DFT results

Calculations on a sheet of PbBr2 (two layers, parallel, Br over Pb) with optB88-vdW yield a bilayer E_bind per unit area of 0.234 J/m^2.
Calculations on an atomically thin sheet of Bi2 Se3 (bilayer, 180° twist, Se on top of Bi) with PBE+D3(BJ) yield a bilayer E_bind per unit area of 0.376 J/m^2.
With LDA, we obtain for a sheet of ScBiSe2Te (two layers, parallel, Te over Se) a bilayer E_bind per unit area of 0.163 J/m^2.
Calculations on an atomically thin sheet of ordered In0.5Ga0.5Se (bilayer, 180° twist, Se on top of Ga) with PET-MAD-S 1.6+D3(BJ) (machine-learned potential) yield a bilayer E_bind per unit area of 0.294 J/m^2.
Calculations on an atomically thin sheet of S1 Sb2 Se1 Te1 (parallel-stacked bilayer, Te on top of Sb) with PET-OMAD-S+D3(BJ) (machine-learned potential) yield a bilayer E_bind per unit area of 0.640 J/m^2.
With PET-OMat-S+D3(BJ) (machine-learned potential), we obtain for a sheet of Bi2SSe2 (two layers, parallel, Se over Bi) a bilayer E_bind per unit area of 0.318 J/m^2.
With PBE+D3(BJ), we obtain for an atomically thin sheet of Cl1 Y1 (bilayer, parallel stacking, Cl over Cl) a bilayer E_bind per unit area of 0.167 J/m^2.
With PET-OMat-S+D3(BJ) (machine-learned potential), we obtain for an atomically thin sheet of Al1 In1 O3 (bilayer, parallel stacking, O over O) a bilayer E_bind per unit area of 0.217 J/m^2.
Calculations on an atomically thin sheet of In1 Sb1 Te3 (bilayer, 180° twist, Te on top of Sb) with PBE+D3(BJ) yield a bilayer E_bind per unit area of 0.399 J/m^2.
Calculations on a sheet of C (two layers, parallel, C over a hollow) with LDA yield a bilayer E_bind per unit area of 0.505 J/m^2.
Calculations on an atomically thin sheet of Hf1 Se1 Te1 (bilayer, parallel stacking, Te over Te) with vdW-DF2 yield a bilayer E_bind per unit area of 0.237 J/m^2.
With PBE+D3(BJ), we obtain for an atomically thin sheet of Mo1 S1 Te1 (bilayer, one layer rotated by 180°, S at the hollow site) a bilayer E_bind per unit area of 0.528 J/m^2.